{"formula": "InGaIrO6", "sg": "P-31c", "xc": "r2SCAN shifted to the HSE06 gap", "static refractive index n(0)": 2.82, "high-frequency dielectric constant ε∞": 7.97, "index of refraction at 589 nm": 4.10, "birefringence in the long-wavelength limit": 0.326, "589 nm birefringence": 0.613, "optical absorption edge at 1 μm⁻¹ (direct transitions only) [eV]": 1.73}
{"formula": "alpha-V2O5", "xc": "r2SCAN+rVV10 shifted to the HSE06 gap", "static refractive index n(0)": 2.27, "high-frequency dielectric constant ε∞": 5.13, "index of refraction at 589 nm": 2.37, "birefringence in the long-wavelength limit": 0.087, "589 nm birefringence": 0.105, "Abbe coefficient": 16, "measured": "refractive index = 2.42, electronic permittivity = 4"}
{"formula": "CuNa4PoO6", "sg": "C2/c, monoclinic", "xc": "r2SCAN shifted to the HSE06 gap", "static refractive index n(0)": 1.94, "high-frequency dielectric constant ε∞": 3.77, "index of refraction at 589 nm": 2.03, "birefringence in the long-wavelength limit": 0.142, "589 nm birefringence": 0.174, "optical absorption edge at 1 μm⁻¹ (direct transitions only) [eV]": 2.99}
{"formula": "C15H13BrO3S", "sg": "P2_1, monoclinic", "xc": "r2SCAN+rVV10 shifted to the HSE06 gap", "static refractive index n(0)": 1.94, "high-frequency dielectric constant ε∞": 3.75, "index of refraction at 589 nm": 2.15, "birefringence in the long-wavelength limit": 0.298, "589 nm birefringence": 0.545, "optical absorption edge at 1 μm⁻¹ (direct transitions only) [eV]": 2.52}
{"formula": "Sr3GeS4", "sg": "Pmmm", "xc": "r2SCAN+rVV10 shifted to the HSE06 gap", "static refractive index n(0)": 2.54, "high-frequency dielectric constant ε∞": 6.43, "index of refraction at 589 nm": 2.95, "birefringence in the long-wavelength limit": 0.298, "589 nm birefringence": 0.946, "optical absorption edge at 1 μm⁻¹ (direct transitions only) [eV]": 2.35}
{"formula": "CuBaO2", "sg": "Cmcm, orthorhombic", "xc": "r2SCAN shifted to the HSE06 gap", "static refractive index n(0)": 2.02, "high-frequency dielectric constant ε∞": 4.08, "index of refraction at 589 nm": 2.09, "birefringence in the long-wavelength limit": 0.168, "589 nm birefringence": 0.215, "Abbe coefficient": 16}
{"formula": "MnCr(PO4)2", "sg": "P1", "xc": "r2SCAN+U shifted to the HSE06 gap", "static refractive index n(0)": 1.85, "high-frequency dielectric constant ε∞": 3.44, "index of refraction at 589 nm": 1.92, "birefringence in the long-wavelength limit": 0.071, "589 nm birefringence": 0.084, "Abbe coefficient": 12}
{"formula": "Ga6Cs2Ge3S14", "sg": "P-3m1, trigonal", "xc": "r2SCAN+rVV10 shifted to the HSE06 gap", "static refractive index n(0)": 2.31, "high-frequency dielectric constant ε∞": 5.34, "index of refraction at 589 nm": 2.42, "birefringence in the long-wavelength limit": 0.012, "589 nm birefringence": 0.008, "optical absorption edge at 1 μm⁻¹ (direct transitions only) [eV]": 3.46}